First-principles data

[HISS] O vacancy in the vicinity of the a-InGa3Zn2O8/a-HfO2 interface, 0.7 Å into the amorphous InGa3Zn2O8 from interface 2, at a site bonded to 1 Ga + 1 Hf + 1 Zn (remark: one site in one model; a metastable level in HSE06; the glass itself may hold the carrier; the same calculation in HSE06 missed its lab check): transition level above valence band of amorphous InGa3Zn2O8 (+1/0) = 3.18 eV
[r²SCAN] O vacancy in the vicinity of the a-InGa3Zn2O8/a-Al2O3 interface, 5.0 Å into the amorphous InGa3Zn2O8 from interface 1, at a site bonded to 2 Ga + 2 Zn (remark: one site in one model; a metastable level in HSE06; the glass itself may hold the carrier; includes a wider rearrangement of the stack; the same calculation in HSE06 missed its lab check): transition level above valence band of amorphous InGa3Zn2O8 (+1/0) = 1.18 eV